First-principles data

Crystal, Space group, Theory, Remark, ΔEf [eV atom⁻¹]
TiSnS4, P-4m2, DFT (PBEsol), -, -0.85
Ge₃In₂Te₆, R-3m, r2SCAN+rVV10, -, -0.18
SrCaMgIn7, P-4m2, PET-OMat-S (machine-learned potential), -, -0.27
LiNbTe2, P63/mmc, HSE06 hybrid DFT, -, -0.81
Sc5As4Se, I4/m, DFT (PBEsol), -, -1.50
ordered Cd₀.₁₂₅Hg₀.₃₇₅Zn₀.₅Se, P3m1, SOGGA, -, -0.41
Y3O2, R-3m, MACE-MPA-0 (machine-learned potential), -, -2.34
PbCu3Te2Se2, Fmm2, DFT (PBEsol), -, -0.11
BaSrAgSb, F-43m, PET-MAD-S 1.6 (machine-learned potential), -, -0.83
HfZr₂PtTe₈, P2/m, rev-vdW-DF2, -, -0.69
ErNiAs, F-43m, r2SCAN meta-GGA, -, -1.06
SnZn7S7Se, P3m1, PET-MAD-S 1.6 (machine-learned potential), -, -0.89
BS (boron monosulfide), P6₃mc, DFT-LDA, -, 0.29
CsLiZrF₆, P312, HSE06 hybrid DFT, -, -3.58
Ba4PbSeI2, P2/m, r2SCAN meta-GGA, -, -1.72
Ag₄In₃, I4/mmm, DFT-LDA, doubtful: it includes the strain energy of another functional's geometry, 0.00
SrPtCuZn, R3m, vdW-DF-cx, doubtful: it includes the strain energy of another functional's geometry, -0.45
MgMnF₆, P312, HSE06 hybrid DFT, doubtful: it includes the strain energy of another functional's geometry, -2.87
MoNbS₄, P-6m2, rev-vdW-DF2, -, -1.11
Pt₂NiAl₃, P4/mmm, DFT-LDA, -, -0.85
SrPt₄As₆, C2/c, r2SCAN meta-GGA, -, -0.78
ordered Ga₀.₇₅Al₀.₂₅As, P3m1, DFT-LDA, -, -0.36
Mo₄IrPt₂Ni, Amm2, TPSS, doubtful: it includes the strain energy of another functional's geometry, -0.11
Ba₃Tl₂P₄, C2/c, DFT (PBEsol), -, -0.65